Simulation summary

r²SCAN predicts that the tetragonal MgCu2Ge2(102) surface in I4/mmm, No. 139 has a specific surface energy of 0.79 J/m^2. r²SCAN predicts that the tetragonal Cu3Au4In(001) surface in I4/mmm, No. 139 has a specific surface energy of 1.02 J/m^2. r²SCAN+rVV10 predicts that the Y2Hf2O7 pyrochlore(331) surface has a specific surface energy of 1.50 J/m^2. r²SCAN gives the antiperovskite Ni3CdN(211) surface (spin-paired calculation) a specific surface energy of 1.74 J/m^2. r²SCAN predicts that the triclinic Mn3Fe9Co(02-1) surface in P1, No. 1 has a specific surface energy of 2.47 J/m^2. GGA-PBEsol gives the Heusler ScNi2Al(110) surface (spin-paired calculation) a specific surface energy of 1.68 J/m^2. r²SCAN gives the trigonal Tl3V5O14(0001) surface in P31m, No. 157 (remark: may be polar) a specific surface energy of 0.56 J/m^2. r²SCAN+rVV10 predicts that the cubic Sr3HgO(211) surface in Pm-3m, No. 221 has a specific surface energy of 0.65 J/m^2. r²SCAN gives the orthorhombic Ti4CO(001) surface in Imma, No. 74 a specific surface energy of 1.95 J/m^2. r²SCAN predicts that the cubic La3Pd6Al2(110) surface in Im-3m, No. 229 has a specific surface energy of 1.14 J/m^2. RPBE gives the (41-50) surface of Cu3Pd13S7 in R3m a specific surface energy of 0.71 J/m^2. r²SCAN gives the (112) surface of LuFe2BC in Cmcm a specific surface energy of 1.95 J/m^2. r²SCAN+D4 predicts that the rhombohedral Ag2HfBr6(20-25) surface in R-3, No. 148 has a specific surface energy of 0.19 J/m^2. r²SCAN predicts that the cubic Cu3FeSe4(100) surface in P-43m, No. 215 has a specific surface energy of 0.50 J/m^2. r²SCAN gives the rhombohedral CaAl2As2O7(11-20) surface in R32, No. 155 a specific surface energy of 0.82 J/m^2. r²SCAN gives the (110) surface of Mg2BN2Br in C2/c a specific surface energy of 0.67 J/m^2.